{"compound": "La3V2N6", "space_group": "I4/mmm", "method": "r2SCAN, quasi-harmonic to first order", "r²SCAN orientation-averaged coefficient of linear thermal expansion at 300 K [×10⁻⁶ K⁻¹]": 9.0, "r²SCAN mean coefficient of linear thermal expansion (CLTE) between 300 and 1000 K [×10⁻⁶ K⁻¹]": 10.02, "thermodynamic Gruneisen parameter γth at T = 300 K from the r2SCAN meta-GGA": 1.79, "constant-volume thermal pressure coefficient at 300 K from the r2SCAN functional [MPa/K]": 4.29}
{"compound": "Cr4SiS8", "space_group": "F-43m", "method": "r2SCAN, quasi-harmonic to first order", "r²SCAN orientation-averaged coefficient of linear thermal expansion at 300 K [×10⁻⁶ K⁻¹]": 9.3, "r²SCAN mean coefficient of linear thermal expansion (CLTE) between 300 and 1000 K [×10⁻⁶ K⁻¹]": 10.3, "thermodynamic Gruneisen parameter γth at T = 300 K from the r2SCAN meta-GGA": 0.916, "constant-volume thermal pressure coefficient at 300 K from the r2SCAN functional [MPa/K]": 1.81}
{"compound": "Ti2GeC MAX phase", "space_group": "No. 194", "method": "r2SCAN, quasi-harmonic to first order", "r²SCAN orientation-averaged coefficient of linear thermal expansion at 300 K [×10⁻⁶ K⁻¹]": 8.1, "r²SCAN mean coefficient of linear thermal expansion (CLTE) between 300 and 1000 K [×10⁻⁶ K⁻¹]": 9.33, "thermodynamic Gruneisen parameter γth at T = 300 K from the r2SCAN meta-GGA": 1.58, "constant-volume thermal pressure coefficient at 300 K from the r2SCAN functional [MPa/K]": 3.96, "experimental value": "linear thermal expansion coefficient 10.3 10⁻⁶/K (211 MAX phase, along a, high-temperature diffraction)"}
{"compound": "TmB2C2", "space_group": "P4/mbm", "method": "r2SCAN, quasi-harmonic to first order", "r²SCAN orientation-averaged coefficient of linear thermal expansion at 300 K [×10⁻⁶ K⁻¹]": 6.52, "r²SCAN mean coefficient of linear thermal expansion (CLTE) between 300 and 1000 K [×10⁻⁶ K⁻¹]": 8.0, "thermodynamic Gruneisen parameter γth at T = 300 K from the r2SCAN meta-GGA": 1.32, "constant-volume thermal pressure coefficient at 300 K from the r2SCAN functional [MPa/K]": 3.21}
{"compound": "tetragonal SrPrCoO4", "space_group": "No. 107", "method": "r2SCAN, quasi-harmonic to first order", "r²SCAN orientation-averaged coefficient of linear thermal expansion at 300 K [×10⁻⁶ K⁻¹]": 9.4, "r²SCAN mean coefficient of linear thermal expansion (CLTE) between 300 and 1000 K [×10⁻⁶ K⁻¹]": 10.8, "thermodynamic Gruneisen parameter γth at T = 300 K from the r2SCAN meta-GGA": 1.71, "constant-volume thermal pressure coefficient at 300 K from the r2SCAN functional [MPa/K]": 4.56}
{"compound": "tetragonal Fe5GaGe2", "space_group": "No. 139", "method": "r2SCAN, quasi-harmonic to first order", "r²SCAN orientation-averaged coefficient of linear thermal expansion at 300 K [×10⁻⁶ K⁻¹]": 13.2, "r²SCAN mean coefficient of linear thermal expansion (CLTE) between 300 and 1000 K [×10⁻⁶ K⁻¹]": 13.7, "thermodynamic Gruneisen parameter γth at T = 300 K from the r2SCAN meta-GGA": 1.71, "constant-volume thermal pressure coefficient at 300 K from the r2SCAN functional [MPa/K]": 5.23}
{"compound": "triclinic Al2Sn4O11", "space_group": "No. 2", "method": "r2SCAN+rVV10, quasi-harmonic to first order", "r²SCAN orientation-averaged coefficient of linear thermal expansion at 300 K [×10⁻⁶ K⁻¹]": 2.7, "r²SCAN mean coefficient of linear thermal expansion (CLTE) between 300 and 1000 K [×10⁻⁶ K⁻¹]": 4.0, "thermodynamic Gruneisen parameter γth at T = 300 K from the r2SCAN meta-GGA": 0.52, "constant-volume thermal pressure coefficient at 300 K from the r2SCAN functional [MPa/K]": 1.24}
{"compound": "tetragonal dizirconium silicide (Zr2Si)", "space_group": "No. 140", "method": "r2SCAN, quasi-harmonic to first order", "r²SCAN orientation-averaged coefficient of linear thermal expansion at 300 K [×10⁻⁶ K⁻¹]": 7.1, "r²SCAN mean coefficient of linear thermal expansion (CLTE) between 300 and 1000 K [×10⁻⁶ K⁻¹]": 7.7, "thermodynamic Gruneisen parameter γth at T = 300 K from the r2SCAN meta-GGA": 1.40, "constant-volume thermal pressure coefficient at 300 K from the r2SCAN functional [MPa/K]": 2.75}